Calculated properties

Compound & Symmetry & System & Theory & Remark & Result \\
\hline
Y2IrPd3Ga4 & P-4m2, #115 & neutral vacant gallium site (site 3 of 3), relative to the pure elements, supercell of 30 atoms & r2SCAN+SOC & doubtful: it includes the strain energy of another functional's geometry & defect formation energy 2.0 eV \\
In4Se3S & Pmm2, #25 & tin substitutional on indium (site 4 of 4), sublattice concentration 1/16 & HSE06+D3(BJ) & - & calculated highest occupied to lowest unoccupied eigenvalue gap 0.000 eV \\
fluorite-type PtSn2(311) slab & Fm-3m, #225 & 7.8 Å slab & LDA & - & mean density of states in a window of roughly ±0.2 eV centred on EF 0.422 states/eV per atom \\
NbS2Br2 & - & 2D sheet & HSE06 & - & calculated largest Eg near the Fermi energy 2.643 eV; calculated highest occupied to lowest unoccupied eigenvalue gap 2.643 eV \\
MgAu2F8 & P21/c, #14 & bismuth substitutional on magnesium, sublattice concentration 1/4 & TM & - & total magnetization of the cell 0.999 Bohr magnetons; max. atomic spin moment ms 0.609 Bohr magnetons \\
Cu6Zn5Ge(001) slab & P2/m, #10 & 12.7 Å slab & PBEsol & - & mean density of states in a window of roughly ±0.2 eV centred on EF 0.295 states/eV per atom \\
CaZnIn5 & P4/mmm, #123 & sodium substitutional on calcium, sublattice concentration 1/4 & rev-vdW-DF2 & doubtful: it includes the strain energy of another functional's geometry & substitution energy 1.0 eV \\
Hf3Zr2Ti2N7(001) slab & C2/m, #12 & 13.9 Å slab & r2SCAN+SOC & - & work function 2.4 eV \\